{"formula": "atomic F adsorbed on bare MgO(100)", "case": "coverage 0.71 per nm²", "xc": "RPBE-D3//r2SCAN+rVV10", "remark": "not checked against measurements", "adsorption energy (negative if bound) [eV]": -2.04, "E_ads (vs. ½ F2) [eV]": -1.06}
{"formula": "H2S adsorbed on bare monoclinic HfO2(-111)", "case": "coverage 0.76 per nm², intact", "xc": "ωB97M-V//r2SCAN+rVV10", "remark": "not checked against measurements; at best metastable, as a reacted form is lower in r2SCAN+rVV10", "adsorption energy (negative if bound) [eV]": -0.85}
{"formula": "CH2CHNH2 surface species on NiSi(010) with Ni and Si in the outermost layer (axis lengths b < a < c)", "xc": "optB88-vdW//rev-vdW-DF2", "remark": "the same calculation in rev-vdW-DF2 missed its lab check", "adsorption energy E_ads (negative = bound) [eV]": -2.34, "E_f [CH4(g)/NH3(g)/H2(g) reference] [eV]": 0.42}
{"formula": "Ru(hfac)2(CO)2 adsorbed on Ru(0001)", "case": "hfac: hexafluoroacetylacetonate", "xc": "r2SCAN+rVV10//rev-vdW-DF2", "remark": "the same calculation in rev-vdW-DF2 missed its lab check", "adsorption energy E_ads (negative = bound) [eV]": -4.46, "ΔEf (vs. Ru(s), CH4(g), H2O(g), HF(g), H2(g)) [eV]": 20.57}
{"formula": "CH3(ads) on IrSi(011) (b < a < c setting) with outermost Si layer", "xc": "r2SCAN+rVV10//rev-vdW-DF2", "remark": "the same calculation in rev-vdW-DF2 missed its lab check", "adsorption energy E_ads (negative = bound) [eV]": -2.71, "E_form using CH4 gas and H2 gas as references [eV]": -0.37}
{"formula": "H2O adsorbed on hydroxylated wurtzite ZnO(10-10), with 3.0 terminal OH, 3.0 bridging OH and 3.0 H2O per nm²", "case": "coverage 0.75 per nm², intact", "xc": "HSE06-D3//r2SCAN+rVV10", "remark": "not checked against measurements", "adsorption energy (negative if bound) [eV]": -0.62}
{"formula": "NH3 on the unhydrogenated diamond(100) (2×1) surface with symmetric C–C dimers", "case": "non-dissociative adsorption, θ = 0.99 nm⁻²", "xc": "r2SCAN+rVV10 in VASP", "remark": "this method missed its lab check", "adsorption energy (negative if bound) [eV]": -1.04}
{"formula": "SiH4 adsorbed on the α-quartz SiO2 (0001) surface (9.7 geminal silanols nm⁻²)", "case": "non-dissociative adsorption, θ = 0.70 nm⁻²", "xc": "RPA+rSE@PBEsol//r2SCAN+rVV10", "remark": "not checked against measurements", "adsorption energy (negative if bound) [eV]": -0.19}
{"formula": "C2H6 on clean CoSi2(111) with a Si-Co-Si trilayer termination", "case": "non-dissociative adsorption, θ = 0.91 nm⁻²", "xc": "rev-vdW-DF2", "remark": "not checked against measurements", "adsorption energy (negative if bound) [eV]": -0.20}
{"formula": "Mo(C6H6)2 adsorbed on Mo(110) with an H precoverage of 4.6 nm⁻²", "case": "lateral cell area: 1.75 nm²", "xc": "rev-vdW-DF2", "remark": "this method missed its lab check on clean surfaces", "adsorption energy E_ads (negative = bound) [eV]": -1.97, "adsorption energy difference from the bare surface (positive if weaker) [eV]": 0.06}
{"formula": "ZrCl4 on a fluorinated bixbyite Y2O3(111) slab with 3.1 F in bridging sites per nm²", "case": "non-dissociative adsorption, θ = 0.52 nm⁻²", "xc": "RPBE-D3//r2SCAN+rVV10", "remark": "not checked against measurements; partly dissociated, with a bond stretched by over 18%; at best metastable, as a reacted form is lower in r2SCAN+rVV10", "adsorption energy (negative if bound) [eV]": -2.25}
{"formula": "MeNH2 adsorbed on TiN(111), with a full layer of NH in the places of the next N", "case": "non-dissociative adsorption, θ = 1.08 nm⁻²", "xc": "r2SCAN+rVV10", "remark": "not checked against measurements; an idealized termination", "adsorption energy (negative if bound) [eV]": -0.33}
{"formula": "GeH4 adsorption on hydroxylated hexagonal La2O3(0001), OH coverage 10.0 nm⁻²", "case": "non-dissociative adsorption, θ = 0.83 nm⁻²", "xc": "r2SCAN+rVV10", "remark": "not checked against measurements; one of several forms of this termination; the surface is metastable, as it has a lower form", "adsorption energy (negative if bound) [eV]": -0.35}
{"formula": "atomic F adsorbed on hydroxylated anatase TiO2(001), with 4.7 terminal OH per nm²", "case": "adsorbate density 0.78 nm^-2", "xc": "HSE06-D3//r2SCAN+rVV10", "remark": "not checked against measurements; the real surface's reconstruction is left out", "adsorption energy (negative if bound) [eV]": -1.52, "E_ads (vs. ½ F2) [eV]": -0.75}
{"formula": "Ru(EtCp)2 adsorbed on bare α-Al2O3(0001)", "case": "non-dissociative adsorption, θ = 0.73 nm⁻²", "xc": "rev-vdW-DF2//r2SCAN+rVV10", "remark": "not checked against measurements", "adsorption energy (negative if bound) [eV]": -1.49}
{"formula": "HfF4/β-Mo2N(001) (clean surface)", "case": "non-dissociative adsorption, θ = 0.69 nm⁻²", "xc": "rev-vdW-DF2", "remark": "the same calculation in r2SCAN+rVV10 missed its lab check; the surface is metastable, as it has a lower form", "adsorption energy (negative if bound) [eV]": -2.41}
{"formula": "SiCl2I2 on the mixed cobalt/silicon-terminated CoSi (100) surface", "xc": "r2SCAN+rVV10//rev-vdW-DF2", "remark": "the same calculation in rev-vdW-DF2 missed its lab check; an adsorbed state has a lower form, perhaps behind a barrier; the slab's lower magnetic state isn't used", "adsorption energy E_ads (negative = bound) [eV]": -1.59, "reaction energy of formation from gaseous HCl, SiH4, HI and H2 [eV]": -4.58}
{"formula": "W(CO)6 adsorbed on the clean RuAl(110) surface", "case": "non-dissociative adsorption, θ = 1.00 nm⁻²", "xc": "rev-vdW-DF2", "remark": "the same calculation in r2SCAN+rVV10 missed its lab check; at best metastable, as a reacted form is lower in r2SCAN+rVV10", "adsorption energy (negative if bound) [eV]": -3.13}
{"formula": "SiH4 adsorbed on zinc-blende ZnS(110), with one H2S for each top Zn, a third of them split into SH and H", "case": "non-dissociative adsorption, θ = 0.82 nm⁻²", "xc": "HSE06-D3//r2SCAN+rVV10", "remark": "not checked against measurements; the surface is metastable, as it has a lower form", "adsorption energy (negative if bound) [eV]": -0.33}
{"formula": "W(NtBu)2(NMe2)2 adsorbed on bare W(110)", "case": "non-dissociative adsorption, θ = 0.67 nm⁻²", "xc": "rev-vdW-DF2", "remark": "the same calculation in r2SCAN+rVV10 missed its lab check; partly dissociated, with a bond stretched by over 18%; at best metastable, as a reacted form is lower in r2SCAN+rVV10", "adsorption energy (negative if bound) [eV]": -4.46}
{"formula": "Ru(EtCp)2 adsorbed on fluorinated monoclinic ZrO2(-111), with 18.0 F per nm²", "case": "coverage 0.75 per nm², intact", "xc": "HSE06-D3//r2SCAN+rVV10", "remark": "not checked against measurements; the surface is metastable, as it has a lower form", "adsorption energy (negative if bound) [eV]": -0.87}
{"formula": "C2H2 adsorbed on Ir(111) with an B precoverage of 23.3 nm⁻²", "case": "lateral cell area: 1.03 nm²", "xc": "r2SCAN+rVV10//rev-vdW-DF2", "remark": "the same calculation in rev-vdW-DF2 missed its lab check on clean surfaces; the surface itself rearranges; the layer rearranges into a higher form than its reference, and a lower one may exist; the search may have missed a lower arrangement of the layer", "adsorption energy E_ads (negative = bound) [eV]": -4.41, "adsorption energy difference from the bare surface (positive if weaker) [eV]": -1.03}
{"formula": "benzaldehyde adsorbed on bare Cu(111)", "case": "non-dissociative adsorption, θ = 1.14 nm⁻²", "xc": "vdW-DF2", "remark": "the same calculation in r2SCAN+rVV10 missed its lab check", "adsorption energy (negative if bound) [eV]": -0.54}
{"formula": "SiBr4 adsorbed on Si(100)-(2×1), with one H on each dimer atom", "case": "coverage 0.85 per nm², intact", "xc": "rev-vdW-DF2//r2SCAN+rVV10", "remark": "not checked against measurements", "adsorption energy (negative if bound) [eV]": -0.36}
{"formula": "NEt3 adsorbed on 4H-SiC(0001), with one OH on each top Si atom", "case": "non-dissociative adsorption, θ = 1.02 nm⁻²", "xc": "ωB97M-V//r2SCAN+rVV10", "remark": "not checked against measurements; an idealized termination", "adsorption energy (negative if bound) [eV]": -0.65}
{"formula": "SiH4 adsorbed on Rh(111) precovered with 1.9 acac per nm²", "case": "1.57 nm² cell, acac: acetylacetonate", "xc": "rev-vdW-DF2", "remark": "this method missed its lab check on clean surfaces; an adsorbed state may be short-lived; it may split as it lands", "adsorption energy E_ads (negative = bound) [eV]": -0.40}
{"formula": "Al(CH3)Cl2 adsorbed on the Al-terminated Al3Ta(110) surface", "xc": "optB88-vdW//rev-vdW-DF2", "remark": "the same calculation in rev-vdW-DF2 missed its lab check", "adsorption energy E_ads (negative = bound) [eV]": -2.00, "formation energy referenced to solid Al and gas-phase CH4, HCl and H2 [eV]": -3.78}
{"formula": "CoCp(CO)2 adsorbed on amorphous Si3N4 with 4.3 NH2 and 4.3 NH per nm²", "case": "non-dissociative adsorption, θ = 0.86 nm⁻²", "xc": "rev-vdW-DF2//r2SCAN+rVV10", "remark": "not checked against measurements; one small patch, and a learned potential made the glass; the surface is metastable, as it has a lower form", "adsorption energy (negative if bound) [eV]": -0.62}
{"formula": "AlEt3 adsorbed on Ge(100)-(2×1), with one H on each dimer atom", "case": "coverage 0.78 per nm², intact", "xc": "HSE06-D3//r2SCAN+rVV10", "remark": "not checked against measurements; counts from the monomer, though the vapour can be largely dimers", "adsorption energy (negative if bound) [eV]": -0.90}
{"formula": "H/monolayer MoSe2 (freestanding)", "case": "adsorbate density 0.66 nm^-2", "xc": "r2SCAN+rVV10", "remark": "not checked against measurements", "adsorption energy (negative if bound) [eV]": -1.06, "E_ads (vs. ½ H2) [eV]": 1.28}
{"formula": "H2S on Cl-terminated Si0.5Ge0.5(100)-(2×1), with one Cl per dimer atom", "case": "non-dissociative adsorption, θ = 0.82 nm⁻²", "xc": "HSE06-D3//r2SCAN+rVV10", "remark": "not checked against measurements; one random arrangement of the alloy", "adsorption energy (negative if bound) [eV]": -0.19}
{"formula": "Cu(acac)2 adsorbed on Al-terminated θ-CuAl2(001) precovered with 5.5 C2H5 per nm²", "case": "1.83 nm² cell, acac: acetylacetonate", "xc": "optB88-vdW//rev-vdW-DF2", "remark": "the same calculation in rev-vdW-DF2 missed its lab check on clean surfaces; the surface itself rearranges; it may split as it lands", "adsorption energy E_ads (negative = bound) [eV]": -1.17}